- an O vacancy in a stack of monoclinic HfO2(010) between TiN(001) electrodes with 3.7 more O per nm², 4.7 Å from the electrode's outer plane at interface 2, in the monoclinic HfO2, at a site bonded to 3 Hf, 9.4×10¹³ per cm²: HSE06 hybrid DFT (remark: one site in one model; only metastable here; another charge is nearly as low) charge state at the electrode's Fermi level 1 e, number of Bader electrons that the electrode gains from the defect 0.55, shortest distance across the vacancy, Hf-Hf 3.55 Å
- amorphous InGaZnO4 quenched at 3 K/ps, In atom (bonded to 4 O; to 5 O without the defect; 2.21 Å from the defect) at an O vacancy (charge +2; the missing O was bonded to 1 In, 1 Ga and 2 Zn; nearest metals Zn at 2.1 Å, In at 2.2 Å, Zn at 2.3 Å, Ga at 2.6 Å and Ga at 3.6 Å): LAK on r²SCAN geometries (remark: such values missed their lab check, which had only other elements; a learned potential made the glass; includes a lasting rearrangement of the glass; the sign means little, as η is near 1) quadrupole coupling C_Q of ¹¹⁵In 198 MHz
- β-Si3N4(0001) with surface densities of 6.0 nm⁻² for NH2 and 6.0 nm⁻² for NH, band of the symmetric N-H stretch of hydrogen-bonded NH2 bonded to Si (one mode per cell) at the reacting site after the step N-H* + HfCp(NMe2)3 → N-Hf(C5H5)(NMe2)2* + HNMe2, 1.5 nm² supercell: DFT (PBEsol) (remark: the product may have lower forms) mean length of the stretching bonds 1.029 Å
- ZnSe (F-43m), twin lamella three spacings thick on (111), both faces together, repeated every 59 Å: HSE06 on r²SCAN geometries (remark: not checked against measurements; a shift away from the gap comes only from the repetition) calculated band gap narrowing -0.003 eV, valence band edge relative to the perfect crystal's 0.005 eV, conduction band edge relative to the perfect crystal's 0.007 eV